Computed values

r2SCAN predicts that a (0001) film of Ba2NiF6 (about 9 Å thick (on the ordered crystal's own axes)) has a max. atomic spin moment m$_{s}$ of 1.730 Bohr magnetons.